DFT results

Formula	Space group	Case	Method	Remark	Result
PdP$_3$	#204	As$_\text{P}$ defect, substituted fraction x = 1/24	SevenNet-0 (machine-learned potential)	-	substitution energy 0.15 eV
MgInBi	#62	-	PET-OMat-S (machine-learned potential)	without LO-TO splitting	highest-frequency Γ mode without LO–TO splitting 179 cm^-1
KInSe	#63	-	r2SCAN meta-GGA	-	unit-cell edge length a 4.041 Å; b-axis lattice constant 17.83 Å; lattice parameter c 5.253 Å; density 4.087 g cm⁻³; average nearest-neighbor distance ⟨d$_{NN}$⟩ 2.951 Å; closest atom–atom distance 2.752 Å
U2Ni3Al	P63/mmc	-	HSE06 hybrid DFT	-	electronic DOS in a window of about ±0.4 eV centered on the Fermi energy 0.602 states/eV per atom; spin polarization near the Fermi level 18.06 %; highest spin moment of any atom 1.532 μ_B
Ca2Pd3Sn2	R3m	-	MS0	doubtful: it includes the strain energy of another functional's geometry	formation energy -0.73 eV per atom
UCu$_2$P$_2$O$_{10}$	#12	-	r2SCANh	-	theoretical E$_{gap}$ (HOMO-LUMO) 3.042 eV; highest spin moment of any atom 0.766 μ_B
Mg2Cd2Se3Te	R3m	(11-20) surface, 8.7 Å film	r2SCAN meta-GGA	-	surface energy γ 0.38 J/m²
Ti$_2$NbAl$_5$	#139	Zn$_\text{Al}$ defect (next to 8 Al and 4 Nb), substituted fraction x = 1/25	r2SCAN meta-GGA	-	unit-cell edge length a 3.936 Å; lattice parameter c 16.36 Å; doped-site bond distance d$_{avg}$, averaged over the 12 nearest neighbours 2.835 Å; relative change in volume per atom -0.176 %
MgMnZn$_6$(010)	#38	film 8.3 angstroms in thickness	HSE06 hybrid DFT	doubtful: it includes the strain energy of another functional's geometry	surface energy γ 0.94 J/m²
CrMo$_2$WPt$_4$Pd$_4$	#25	-	r2SCAN meta-GGA	doubtful: it includes the strain energy of another functional's geometry	formation energy -0.20 eV per atom
Y$_3$PtIn$_3$Sn$_2$(10$\bar{1}$0)	#189	film 19.5 angstroms in thickness	r2SCAN meta-GGA	-	average nearest-neighbor distance ⟨d$_{NN}$⟩ 2.899 Å; film thickness (nucleus to nucleus) 17.82 Å; closest atom–atom distance 2.759 Å
SrCa2Cu2	P4/mbm	Hf substituting for Sr, 1 in 6	DFT (PBEsol)	-	electronic DOS in a window of about ±0.4 eV centered on the Fermi energy 0.718 states/eV per atom
willemite-type Zn$_2$GeO$_4$	-	V$_\text{Ge}^{0}$ defect, 42-atom host supercell, chemical potentials taken from the elemental phases	DFT (PBEsol)	-	defect formation enthalpy ΔH$_f$ 9.42 eV
Y$_3$RuAu$_2$	#123	-	r2SCAN meta-GGA	-	electronic DOS in a window of about ±0.4 eV centered on the Fermi energy 0.551 states/eV per atom
CdHg$_3$Zn$_4$S$_8$	#156	V$_\text{Zn}^{0}$ defect (site 4 of 4), 48 atoms per supercell	DFT (PBEsol)	doubtful: the moment doesn't fit the electron count, so bands are partly filled on this k-mesh	total spin moment per cell 0.681 μ_B; highest spin moment of any atom 0.075 μ_B
Au$_2$Cu$_8$Si	#12	-	DFT (PBEsol)	-	bulk modulus B 169 GPa
Zn2SnSiP4	I-4	In substituting for Si, 1 in 5	r2SCAN+rVV10	-	substitution energy 0.99 eV
Rb$_2$CdF$_2$Cl$_2$(100)	#139	film 11.4 angstroms in thickness	HSE06 hybrid DFT	-	IP 6.95 eV
Sc$_4$FeGa$_3$	#123	-	r2SCAN meta-GGA	-	cell volume per atom 17.7 Å³/atom
orthorhombic CsMnO$_4$(001)	-	film 7.9 angstroms in thickness	HSE06 hybrid DFT	-	theoretical energy gap 3.78 eV
β-ZnMoO$_4$(110)	-	film 10.8 angstroms in thickness	HSE06 hybrid DFT	-	electron affinity χ 5.25 eV
BaPdAgZn(11$\bar{2}$0)	#160	film 6.7 angstroms in thickness	HSE06 hybrid DFT	doubtful: it includes the strain energy of another functional's geometry	surface energy γ 0.66 J/m²
Fr$_3$Bi	#225	-	r2SCAN meta-GGA	-	cell volume per atom 55.2 Å³/atom
RbKCa$_2$Sb$_2$	#99	Ba$_\text{Rb}$ defect, substituted fraction x = 1/4	EV93	-	theoretical E$_{gap}$ (HOMO-LUMO) 0.000 eV